Simulation summary

BaSr3Pd (space group Pm-3m)
functional: mBEEF
remark: doubtful
DOS within ~0.2 eV of EF: 0.853 states/eV per atom

ordered In₀.₇₅Ga₀.₂₅Se₀.₇₅S₀.₂₅ (space group Cm, no. 8), at p = 6 GPa
functional: r²SCAN+rVV10
calculated E_gap: 1.06 eV